Simulation summary

We ran r2SCAN-D4//PBE0-D3(BJ) on the gas-phase reaction Ge(tBu)Cl3 → GeHCl3 + Me2C=CH2 (remark: not checked against measurements) and found that its ΔH‡ (298 K), one step is 341.8 kJ/mol.

When the gas-phase reaction Se(OiPr)2 + H2O → Se(OH)(OiPr) + iPrOH is calculated with r2SCAN-D4//PBE0-D3(BJ) (remark: not checked against measurements; the barrier from the reactants' complex may be much higher), the ΔH‡ (298 K), one step, relative to separated reactants is 99.1 kJ/mol.

When the gas-phase reaction Ta(NMe2)5 + NH3 → Ta(NH2)(NMe2)4 + HNMe2 is calculated with ωB97M(2)//PBE0-D3(BJ) (remark: not checked against measurements; the barrier from the reactants' complex may be much higher), the ΔH‡ (298 K), one step, relative to separated reactants is 16.4 kJ/mol.

We ran r2SCAN-D4//PBE0-D3(BJ) on the gas-phase reaction HCOOH → CO2 + H2 (remark: the same calculation in ωB97M-V missed its lab check on main-group barriers) and found that its enthalpy of activation at 298 K for a single step is 261.4 kJ/mol.

When the gas-phase reaction Ru(EtCp)2 + NH3 → Ru(EtCp)(NH2) + EtCpH is calculated with PBE0-D3(BJ) (remark: not checked against measurements; the saddle lies below the separated products; the barrier from the reactants' complex may be much higher), the ΔH‡ (298 K), one step, relative to separated reactants is 215.0 kJ/mol and the single-step activation entropy from isolated reactants at T = 298 K, p = 1 bar is -145 J/(mol K).

We ran PW6B95-D3(BJ)//ωB97X-D3(BJ) on gas-phase ligand exchange between In(CH$_3$)$_3$ and SiCl$_4$ to form In(CH$_3$)$_2$Cl and SiCl$_3$CH$_3$ (remark: not checked against measurements) and found that its singlet TS enthalpy relative to isolated reactants (T = 298 K) is 87.7 kJ/mol.

When the gas-phase reaction AlH3(NEtMe2) + NH3 → AlH2(NH2)(NEtMe2) + H2 is calculated with CCSD(T)//PBE0-D3(BJ) (remark: not checked against measurements; the barrier from the reactants' complex may be much higher), the ΔH‡ (298 K), one step, relative to separated reactants is 78.2 kJ/mol.

We ran PW6B95-D3(BJ)//ωB97X-D3(BJ) on the gas-phase reaction MoH2Cp2 + HOSiH2OSiH2OH → MoH(OSiH2OSiH2OH)Cp2 + H2 (path: proton relay through the neighboring OH; second reactant: a molecular model of a pair of neighbouring silanols; surface modeled: silica) (remark: not checked against measurements; the direct proton transfer may be lower) and found that its singlet TS enthalpy relative to isolated reactants (T = 298 K) is 141.7 kJ/mol.

We ran r2SCAN+rVV10//PBE0-D3(BJ) on the gas-phase reaction SiF3N(CH3)2 → CH3NCH2 + SiHF3 (remark: the same calculation in ωB97M-V missed its lab check on main-group barriers) and found that its enthalpy of activation at 298 K for a single step is 312.9 kJ/mol.

When the gas-phase reaction In(OtBu)3 + H2S → In(OtBu)2(SH) + tBuOH is calculated with ωB97M(2)//PBE0-D3(BJ) (remark: not checked against measurements; the reactants first form a complex; the barrier from the reactants' complex may be much higher), the ΔH‡ (298 K), one step, relative to separated reactants is -41.6 kJ/mol.

When the gas-phase reaction Ti(iPr)Cl3 → TiHCl3 + propene is calculated with CCSD(T)//PBE0-D3(BJ) (remark: not checked against measurements; the saddle lies below the separated products), the ΔH‡ (298 K), one step is 135.4 kJ/mol.

When the gas-phase reaction Zr(tBu)Cl3 → ZrHCl3 + Me2C=CH2 is calculated with ωB97M(2)//PBE0-D3(BJ) (remark: not checked against measurements), the ΔH‡ (298 K), one step is 122.5 kJ/mol.

We ran r2SCAN-D4//PBE0-D3(BJ) on the gas-phase reaction AsH2(nPr) → AsH + C3H8 (remark: not checked against measurements; the products need a change of spin) and found that its ΔH‡ (298 K), one step is 198.3 kJ/mol.

We ran ωB97M-V//PBE0-D3(BJ) on the gas-phase reaction Ti(NEt2)4 + NH3 → Ti(NH2)(NEt2)3 + HNEt2 (remark: not checked against measurements; the barrier from the reactants' complex may be much higher) and found that its ΔH‡ (298 K), one step, relative to separated reactants is 61.9 kJ/mol, its ΔG‡ (298 K, 1 bar), one step, relative to separated reactants is 116 kJ/mol, its ΔG‡ (500 K, 1 bar), one step, relative to separated reactants is 151 kJ/mol and its ΔG‡ (700 K, 1 bar), one step, relative to separated reactants is 185 kJ/mol.

We ran ωB97M-V//ωB97X-D3(BJ) on the reaction of InCl$_3$ with SiH$_2$Cl$_2$ to form In(SiHCl$_2$)Cl$_2$ and HCl in the gas phase (remark: not checked against measurements) and found that its singlet TS enthalpy relative to isolated reactants (T = 298 K) is 159.5 kJ/mol.

We ran r2SCAN-D4//PBE0-D3(BJ) on the gas-phase reaction ZnH2 + NH3 → ZnH(NH2) + H2 (remark: not checked against measurements; the barrier from the reactants' complex may be much higher) and found that its ΔH‡ (298 K), one step, relative to separated reactants is 82.7 kJ/mol.

When the gas-phase oxygen transfer Rh(acac)(CO) + N2O → RhO(acac)(CO) + N2 (acac: acetylacetonate) is calculated with PBE0-D3(BJ)//ωB97X-D3(BJ) (remark: the same calculation in ωB97M-V missed its lab check on activation energies; part of the path wasn't followed, so the barrier may be higher), the H(TS) − H(separated reactants) at 298 K on the triplet (S = 1) surface is 97.9 kJ/mol.

We ran ωB97M-V//ωB97X-D3(BJ) on the gas-phase ligand exchange NbBr5 + SiH2Cl2 → NbBr4Cl + SiH2BrCl (remark: not checked against measurements) and found that its singlet TS enthalpy relative to isolated reactants (T = 298 K) is 68.1 kJ/mol.

When the reaction of WCl$_6$ with N$_2$H$_4$ to form W(NH$_2$NH)Cl$_5$ and HCl in the gas phase is calculated with ωB97M-V//ωB97X-D3(BJ) (remark: this method missed its lab check on activation energies), the singlet TS enthalpy relative to isolated reactants (T = 298 K) is 44.3 kJ/mol.

When the gas-phase reaction InH2(NiPr2) → InH3 + iPrN=CMe2 is calculated with ωB97M-V//PBE0-D3(BJ) (remark: not checked against measurements), the ΔH‡ (298 K), one step is 120.2 kJ/mol, the ΔG^‡ for one step at 298 K, 1 bar is 122 kJ/mol, the ΔG^‡ for one step at 500 K, 1 bar is 123 kJ/mol and the ΔG^‡ for one step at 700 K, 1 bar is 123 kJ/mol.

When the gas-phase reaction SiMe3(NHSiMe3) + H2O → SiMe2(NHSiMe3)(OH) + CH4 is calculated with PBE0-D3(BJ) (remark: not checked against measurements; the barrier from the reactants' complex may be much higher), the ΔH‡ (298 K), one step, relative to separated reactants is 172.9 kJ/mol and the single-step activation entropy from isolated reactants at T = 298 K, p = 1 bar is -167 J/(mol K).

We ran r2SCAN-D4//PBE0-D3(BJ) on the gas-phase reaction TaF4(OiPr) → TaF4(OH) + propene (remark: not checked against measurements) and found that its ΔH‡ (298 K), one step is 168.0 kJ/mol.

We ran RPBE//PBE0-D3(BJ) on the gas-phase reaction AlHI2 → AlI + HI (remark: the same calculation in ωB97M-V missed its lab check on main-group barriers) and found that its enthalpy of activation at 298 K for a single step is 196.6 kJ/mol.

When the gas-phase ligand exchange SiH3N(CH3)2 + AlH(CH3)2 → SiH4 + Al(N(CH3)2)(CH3)2 is calculated with PW6B95-D3(BJ)//ωB97X-D3(BJ) (remark: not checked against measurements), the singlet TS enthalpy relative to isolated reactants (T = 298 K) is -51.7 kJ/mol.

When the gas-phase addition pathway from WO2Cl2 + SiH4 to WH(O)(SiH3O)Cl2 is calculated with PW6B95-D3(BJ)//ωB97X-D3(BJ) (remark: not checked against measurements), the singlet TS enthalpy relative to isolated reactants (T = 298 K) is 56.9 kJ/mol.

We ran PBE0-D3(BJ) on the gas-phase reaction PMe3 + NH3 → PMe2(NH2) + CH4 (remark: not checked against measurements; the barrier from the reactants' complex may be much higher) and found that its ΔH‡ (298 K), one step, relative to separated reactants is 273.7 kJ/mol and its single-step activation entropy from isolated reactants at T = 298 K, p = 1 bar is -134 J/(mol K).

We ran PBE0-D3(BJ)//ωB97X-D3(BJ) on the gas-phase reaction Cu(acac)2 + Zn(C$_2$H$_5$)$_2$ → Cu(C$_2$H$_5$)(acac) + Zn(C$_2$H$_5$)(acac) (acac: acetylacetonate) (remark: not checked against measurements; the saddle lies below the separated products) and found that its enthalpic barrier at 298 K from infinitely separated reactants along the doublet reaction path is -19.9 kJ/mol.

When the gas-phase reaction P(OEt)3 → P(OH)(OEt)2 + C2H4 is calculated with PBE0-D3(BJ) (remark: not checked against measurements), the ΔH‡ (298 K), one step is 242.3 kJ/mol and the one-step activation entropy at 298 K and 1 bar is -3 J/(mol K).

We ran PW6B95-D3(BJ)//ωB97X-D3(BJ) on RhCl(CO) + H$_2$O → RhH(OH)Cl(CO) (gas phase, oxidative addition) (remark: the same calculation in ωB97M-V missed its lab check on activation energies) and found that its singlet TS enthalpy relative to isolated reactants (T = 298 K) is 49.0 kJ/mol.

When the gas-phase reaction SiMe3(NC4H8) + H2O → SiMe3(OH) + pyrrolidine (NC4H8: pyrrolidino) is calculated with ωB97M(2)//PBE0-D3(BJ) (remark: not checked against measurements; the barrier from the reactants' complex may be much higher), the ΔH‡ (298 K), one step, relative to separated reactants is 79.4 kJ/mol.

When the gas-phase reaction LuEt3 → LuHEt2 + C2H4 is calculated with CCSD(T)//PBE0-D3(BJ) (remark: not checked against measurements; the saddle lies below the separated products), the ΔH‡ (298 K), one step is 74.7 kJ/mol.

We ran r2SCAN-D4//PBE0-D3(BJ) on the gas-phase reaction ZrI4 + NH3 → ZrI3(NH2) + HI (remark: not checked against measurements; the saddle lies below the separated products; the barrier from the reactants' complex may be much higher) and found that its ΔH‡ (298 K), one step, relative to separated reactants is 62.0 kJ/mol.